First-principles data

formula	space group	system	method	calculated bandgap [eV]
YAgSe2	No. 19	(001) face, 13.6 Å film	HSE03	2.00